Simulation summary

B3PW91 predicts that Rb3TeF (Pm-3m) has a calculated energy gap of 3.32 eV.
HSE12s gives Ir3Rh2 (I4/mmm) a calculated energy gap of 0.00 eV.